HfTi2VSe8 (P2/m) / rVV10 (remark: without LO-TO splitting) / highest Γ-point phonon frequency: 269 cm-1
tetragonal LaPd5Al2 (I4/mmm) / PET-MAD-S 1.6 (machine-learned potential) (remark: without LO-TO splitting) / highest Γ-point phonon frequency: 321 cm-1
monoclinic PtNiCu2Al6 (Cm) / PET-OMat-S (machine-learned potential) (remark: without LO-TO splitting) / highest Γ-point phonon frequency: 388 cm-1
CrCuAl (P4/nmm) / SevenNet-l3i5 (machine-learned potential) (remark: without LO-TO splitting) / highest Γ-point phonon frequency: 372 cm-1
Ti3Ru (Cmcm) / PBEsol (remark: without LO-TO splitting) / highest Γ-point phonon frequency: 308 cm-1
rhombohedral Hf2Ti2C3N (R-3m) / MACE-MPA-0 (machine-learned potential) (remark: without LO-TO splitting) / highest Γ-point phonon frequency: 682 cm-1
monoclinic Ta3W2Mo (P2/m) / EAM (force field) (remark: without LO-TO splitting) / highest Γ-point phonon frequency: 234 cm-1
Au2InSn (R3m) / PBEsol (remark: without LO-TO splitting) / highest Γ-point phonon frequency: 141 cm-1
rhombohedral AuSn2Sb (R-3m) / PET-OMat-S (machine-learned potential) (remark: without LO-TO splitting) / highest Γ-point phonon frequency: 108 cm-1
orthorhombic GaAl3BAs5 (Imm2) / PET-MAD-S 1.6 (machine-learned potential) (remark: without LO-TO splitting) / highest Γ-point phonon frequency: 573 cm-1
orthorhombic RuPdO4 (Cmmm) / SevenNet-0 (machine-learned potential) (remark: without LO-TO splitting) / highest Γ-point phonon frequency: 607 cm-1
trigonal ordered Cd0.75Zn0.25S0.75Te0.25 (P3m1) / PET-OMAD-S+D3(BJ) (machine-learned potential) (remark: without LO-TO splitting) / highest Γ-point phonon frequency: 330 cm-1
tetragonal YPd4Sb2 (P4_2/mnm) / SevenNet-0 (machine-learned potential) (remark: without LO-TO splitting) / highest Γ-point phonon frequency: 186 cm-1
tetragonal Sc3Rh2Pt (P4/mmm) / SevenNet-0 (machine-learned potential) (remark: without LO-TO splitting) / highest Γ-point phonon frequency: 199 cm-1
cubic TiMnCoGe (F-43m) / PBEsol (remark: without LO-TO splitting) / highest Γ-point phonon frequency: 284 cm-1
tetragonal Ag6Al (I4/mmm) / EAM (force field) (remark: without LO-TO splitting) / highest Γ-point phonon frequency: 243 cm-1